Calculated properties

Task: estimate the r²SCAN+rVV10 result for a freestanding (011)-oriented nonpolar Pbcn ZrO₂ thin film with a thickness of 8 cation layers (indexed on a 5.0 × 5.6 × 5.2 Å cell, bare) (remark: not checked against measurements; the Pbcn crystal isn't quite a minimum; the film left that phase as it relaxed, and what it became depends on the search).
Answer: surface excess energy per unit area relative to the parent crystal, averaged over both sides 1.777 J/m^2, E_rel (reference: bulk monoclinic P21/c) 675.4 meV per cation and absolute vacuum-level difference between the two surfaces 0.01 eV

Task: estimate the PBEsol on r²SCAN+rVV10 geometries result for a freestanding Hf₀.₅Zr₀.₅O₂ membrane with (001) faces and 6 cation layers, derived from the polar oIII polymorph (Pca2_1) (polar axis c, Hf and Zr in alternate planes, with 2 × (O replaced by 2 F) on each face per 26 Å² cell, faces named by its polarization as cut) (remark: not checked against measurements; the film left that phase as it relaxed, and what it became depends on the search).
Answer: slab excess energy over the bulk crystal and isolated HF and H₂O at 0 K, divided by the combined area of both faces -1.389 J/m^2, E_form referenced to monoclinic P21/c bulk and free molecular HF and H₂O at 0 K -326.4 meV per cation and E_vac at the face with positive polarisation charge referenced to E_vac at the face with negative polarisation charge 0.00 eV

Q: What does r²SCAN+rVV10 give for a freestanding (011)-oriented nonpolar Pbcn HfO₂ thin film with a thickness of 3 cation layers (indexed on a 4.9 × 5.7 × 5.2 Å cell, bare) (remark: not checked against measurements; the film left that phase as it relaxed, and what it became depends on the search)?
A: The surface excess energy per unit area relative to the parent crystal, averaged over both sides is 1.818 J/m^2, the E_rel (reference: bulk monoclinic P21/c) is 1552.2 meV per cation and the absolute vacuum-level difference between the two surfaces is 0.00 eV.